Computed values

PBEsol run on dicobalt arsenide (space group P4/nmm), with the lattice vectors of Cu2As finished: mean density of states in a window of roughly ±0.2 eV centred on EF = 1.482 states/eV per atom, spin polarization near EF = -76.67 %, maximum atom-resolved spin moment = 1.139 Bohr magnetons
PBE0@PBE run on ordered In0.5Al0.5N (space group P3m1), under uniaxial strain of -4.5% in the [0001] direction, other dimensions fixed finished: computed band-gap energy = 3.08 eV [expt.: In0.5Al0.5N (alloy, wurtzite, P63mc): optical gap 2.56 eV (film, sputtered on sapphire, degenerate n-type 10^20-10^21 cm-3, Burstein-Moss shifted)]
MACE-MPA-0 (machine-learned potential) run on In3As2Sb (space group Cm) finished: total energy with respect to the Cm configuration with 44% unlike-atom pairs = 2.147 meV per atom
r2SCAN+rVV10 run on TaMo2ReS8 (space group Imm2) finished: computed smallest direct gap = 1.618 eV
PBEsol run on C40 VSi2 (space group P6422) finished: a = 4.526 Å, cell parameter along the c axis = 6.319 Å, calculated density = 4.760 g cm⁻³, mean NN distance = 2.472 Å [expt.: a = 4.571 Å (hexagonal), density 4.71 g/cm³ (C40, calculated from X-ray cell)]
rSCAN run on CdCuO2 (space group P21/m) finished: computed band-gap energy = 0.00 eV
PW91 run on Zn2SSe (space group R3m), +1.2% uniaxial strain along [0001] finished: E_strained − E_unstrained = 0.974 meV per atom, uniaxial normal stress (compression negative) = 1.238 GPa
WC run on N3 Nb1 Ta2 (space group Ima2) finished: cell volume per atom = 11.3 A^3/atom